Compound, Space group, Functional, Result
SmDyNBrCl2, C2/m, r2SCAN+rVV10, nearest neighbours (Dy–N) 2.23 Å; nearest neighbours (Sm–N) 2.35 Å; nearest neighbours (Dy–Cl) 2.73 Å; nearest neighbours (Sm–Br) 2.98 Å
CuPbRbS₂, #13, r2SCAN+rVV10, nearest neighbours (Cu–S) 2.14 Å; nearest neighbours (Pb–S) 2.75 Å; nearest neighbours (Rb–S) 3.36 Å
Pt₄PbSr₄O₁₁, #2, DFT-r2SCAN, nearest neighbours (Pt–O) 1.98 Å; nearest neighbours (Pb–O) 2.23 Å; nearest neighbours (Sr–O) 2.53 Å
NbPuBa₂O₆, #12, r2SCAN+U, nearest neighbours (Nb–O) 2.00 Å; nearest neighbours (Pu–O) 2.32 Å; nearest neighbours (Ba–O) 2.73 Å